First-principles data

crystal & space group & case & method & remark & result \\
\hline
ZnNaPO$_4$ & Cmcm, orthorhombic & - & r²SCAN & - & formation energy -2.23 eV/atom \\
In$_2$LiSbO$_6$ & Pc, monoclinic & - & r²SCAN & - & volume 12.1 Å³/atom \\
AuCsTe & Pnma, orthorhombic & - & r²SCAN & - & formation energy -0.82 eV/atom \\
Ti$_3$HfB$_4$C$_2$ & P6$_3$/mmc, hexagonal & spin-restricted & r²SCAN & - & density 6.70 g/cm³; cohesive energy 7.07 eV/atom; states at Fermi level 0.157 per eV per atom \\
SrP2O3N2 & Pmc21 & - & GGA-PBE & - & formation energy -1.77 eV/atom \\
GaAuMn & P$\bar{6}$2m, hexagonal & - & r²SCAN & - & bulk modulus 109 GPa \\
LiCrSe2 & P-3m1 & - & r2SCAN+rVV10 & the magnetic order is undecided & largest atomic moment 2.92 μB; magnetisation 0.48 T; lead of parallel spins over the best other order 0.0 meV per magnetic atom \\
CoCs$_2$O$_3$ & C2/m, monoclinic & - & HSE & - & theoretical band gap 2.93 eV \\